DFT results

| Formula | System | Functional | Remark | Result |
|---|---|---|---|---|
| gas-phase dissociative ionization e⁻ + TaO(OH)(OtBu)2 → TaO(OtBu)2 + OH⁺ + 2 e⁻ | - | B2GP-PLYP-D3(BJ)//ωB97X-D3(BJ) | not checked against measurements | thermochemical threshold energy at 0 K 18.46 eV |
| all-amorphous SiO₂-on-InGaZnO₄ stack | Si atom (bonded to 4 O at 1.61 to 1.67 Å; 4.1 Å from the defect's centre; 1.2 Å into the amorphous SiO2 from the interface) at an O vacancy with added N (charge +5; 0.9 Å into the amorphous InGaZnO4 from the interface) in a stack | hybrid DFT (HSE06) | one small model of the interface; includes a wider rearrangement of the stack; an unsure alignment; atoms move off their sites | intrinsic-atomic-orbital (IAO) charge of Si (ground state) 1.79 e |
| the gas-phase protolysis ZrCl4 + CH3C(O)OH → Zr(CH3C(O)O)Cl3 + HCl | - | ωB97X-D3(BJ) | - | activation entropy at 298 K and 1 bar (from separated reactants, singlet path) -162.1 J/(mol K); zero-point contribution to the activation enthalpy (from separated reactants, singlet path) -8.1 kJ/mol |
| CH₃CHI adsorbed on Mo(110) with an I precoverage of 5.3 nm⁻² | 1.12 nm² cell | r2SCAN+rVV10//rev-vdW-DF2 | the same calculation in rev-vdW-DF2 missed its lab check on clean surfaces; the layer rearranges into a higher form than its reference, and a lower one may exist | formation energy (against CH4(g), HI(g) and H2(g)) 1.66 eV |